DFT results

formula; space group; theory; G [GPa]; E-modulus [GPa]; experiment
CsGdZnSe3; Cmcm; r2SCAN+rVV10; 18; 45; -
monoclinic Cu7 O32 Pb1 W8; No. 5; r2SCAN+U; 37; 101; -
tetragonal Ag2 Al1 Ti2; No. 139; r2SCAN; 57; 143; -
orthorhombic ordered Ta0.5Nb0.5CuAl; No. 38; r2SCAN; 107; 267; -
Ta3Al3C; Fd-3m; r2SCAN; 124; 309; -
monoclinic Fe2 In1 Ni1 Te3; No. 12; r2SCAN; 19; 49; -
wurtzite SiC; -; r2SCAN; 201; 466; "SiC (4H, P63mc): Young's modulus = 480 GPa (single crystal, 298 K, p-type layer, doubly-clamped beams, resonant beam frequency); SiC (phase not stated): shear modulus = 168.3 GPa (298 K, sample density 3.128 g/cm3)"
monoclinic Co2 Ga1 Sb1; No. 12; r2SCAN; 82; 207; -
Hf12N13; R-3; r2SCAN; 171; 423; -
rhombohedral Ca1 H1 O1 Rh1 Te2; No. 160; r2SCAN+rVV10; 23.1; 60.7; -
In3AsS3; R-3m; r2SCAN+rVV10; 25; 68; -
tetragonal Au1 S2 Tl1; No. 100; r2SCAN; 12; 30; -